Calculated properties

* non-crystalline Al2O3, one He atom, at rest in the deepest energy well of a single cell, centered 2.5 Å from the closest atom of the undisturbed matrix, with a closest contact of 2.53 Å between He and O: r2SCAN+rVV10 (remark: a learned potential made the glass) Bader charge of He -0.03 e, largest displacement of an atom of the glass 0.04 Å, strain energy of the glass 0.01 eV
* amorphous SiBCN (hydrogen content 8 at.%, cell composition Si28B24N54C8H10), one He atom, TS at the diffusion bottleneck of one supercell, ring containing 8 Si, 3 B and 11 N, centred 1.95 Å from the nearest atom of the undistorted network, closest approach He···H 1.99 Å: r2SCAN+rVV10 (remark: the glass is a bond-switching model) Bader charge of He -0.02 e, largest displacement of an atom of the glass 0.08 Å, strain energy of the glass 0.02 eV
* non-crystalline Al2SiO5, one He atom, at rest in the deepest energy well of a single cell, centered 2.96 Å from the closest atom of the undisturbed matrix, with a closest contact of 2.97 Å between He and O: r2SCAN+rVV10 (remark: a learned potential made the glass) Bader charge of He -0.01 e, largest displacement of an atom of the glass 0.01 Å, strain energy of the glass 0.00 eV
* non-crystalline ZrSiO4, one He atom, transition-state structure in a ring of 3 Zr, 4 Si and 7 O atoms at the bottleneck of a single cell, with a closest contact of 2.08 Å (He–O), centered 1.59 Å from the nearest atom in the unperturbed amorphous network: r2SCAN+rVV10 (remark: a learned potential made the glass) Bader charge of He -0.03 e, largest displacement of an atom of the glass 0.50 Å, strain energy of the glass 0.36 eV
* amorphous Si4O5N2, one He atom, at one cell's lowest site, centred 2.94 Å from the nearest atom of the undisturbed glass, closest contact He to O 2.94 Å, at rest: r2SCAN+rVV10 (remark: a learned potential made the glass) Bader charge of He -0.01 e, largest displacement of an atom of the glass 0.01 Å, strain energy of the glass 0.00 eV
* OSG (SiCOH) with a Si-CH2-Si to Si-O-Si ratio of 1:3 (Si32C16O48H32 cell), one He atom, TS at the diffusion bottleneck of one supercell, ring containing 8 Si, 2 C and 6 O, centred 2.17 Å from the nearest atom of the undistorted network, closest approach He···H 2.20 Å: r2SCAN+rVV10 (remark: the glass is a bond-switching model) Bader charge of He -0.02 e, largest displacement of an atom of the glass 0.22 Å, strain energy of the glass 0.04 eV
* borophosphosilicate glass with three B and two P to 14 Si (modelled as Si28B6P4O75), one He atom, at one cell's lowest site, centred 2.92 Å from the nearest atom of the undisturbed glass, closest contact He to O 2.94 Å, at rest: r2SCAN+rVV10 (remark: the glass is a bond-switching model) Bader charge of He -0.01 e, largest displacement of an atom of the glass 0.02 Å, strain energy of the glass 0.00 eV
* TaN (space group P-6m2), He migration by the interstitial mechanism, at the highest saddle for diffusion in three dimensions, He next to 2 Ta and 3 N: DFT-r2SCAN Bader charge of He -0.08 e, Bader volume of He 3.0 Å³
* cubic indium(III) arsenide (space group F-43m), He in an interstitial site at the intrinsic (111) stacking fault, charge state 0: r2SCAN (VASP) Bader charge of He (on the lowest site in the fault) -0.1 e, shortest He-In distance (on the lowest site in the fault) 2.832 Å, Bader charge of He (far from the fault) -0.1 e, shortest He-In distance (far from the fault) 2.708 Å, relaxation volume (far from the fault) 3.2 Å³
* non-crystalline Zr2Al2O7, one He atom, at rest in the deepest energy well of a single cell, centered 2.18 Å from the closest atom of the undisturbed matrix, with a closest contact of 2.32 Å between He and O: r2SCAN+rVV10 (remark: a learned potential made the glass) Bader charge of He -0.04 e, largest displacement of an atom of the glass 0.15 Å, strain energy of the glass 0.06 eV
* normal-density amorphous SiO2 generated by bond switching, one He atom, at rest in the deepest energy well of a single cell, centered 3.21 Å from the closest atom of the undisturbed matrix, with a closest contact of 3.21 Å between He and O: r2SCAN+rVV10 (remark: the glass is a bond-switching model) Bader charge of He 0.00 e, largest displacement of an atom of the glass 0.02 Å, strain energy of the glass 0.00 eV
* non-crystalline Ga2O3, one He atom, at rest in the deepest energy well of a single cell, centered 2.72 Å from the closest atom of the undisturbed matrix, with a closest contact of 2.76 Å between He and O: r2SCAN+rVV10 (remark: a learned potential made the glass) Bader charge of He -0.02 e, largest displacement of an atom of the glass 0.04 Å, strain energy of the glass 0.00 eV